- Mg3AsP (space group P3m1, trigonal): r2SCAN+rVV10 modulus of rigidity 28 GPa, E-modulus 74 GPa
- Ag2TeCl6 (space group R-3, rhombohedral): r2SCAN+rVV10 modulus of rigidity 8 GPa, E-modulus 21 GPa
- Nb8Al7FeO32 (space group Pm, monoclinic): r2SCAN modulus of rigidity 79 GPa, E-modulus 208 GPa
- Dy10TiSi9O34 (space group Cm): r2SCAN modulus of rigidity 58 GPa, E-modulus 153 GPa
- AuCu3-type In3Sc: r2SCAN modulus of rigidity 23 GPa, E-modulus 61 GPa
- Be2Y2SiO7 (space group P-42_1m, tetragonal): r2SCAN modulus of rigidity 97 GPa, E-modulus 245 GPa
- Ti4K2O9 (space group P-3c1, trigonal): r2SCAN modulus of rigidity 39 GPa, E-modulus 102 GPa
- La7Mo8O24 (space group P1): r2SCAN+U modulus of rigidity 66 GPa, E-modulus 175 GPa
- Ac2TeS2 (space group P-3m1, trigonal): r2SCAN+rVV10 modulus of rigidity 24 GPa, E-modulus 63 GPa
- Ni5Pt3 (space group R-3m): r2SCAN modulus of rigidity 104 GPa, E-modulus 270 GPa
- Rb(HNO3)2(NO3) (space group P1): r2SCAN+rVV10 modulus of rigidity 5 GPa, E-modulus 13 GPa
- Ti3GeSi5 (space group C2): r2SCAN modulus of rigidity 124 GPa, E-modulus 290 GPa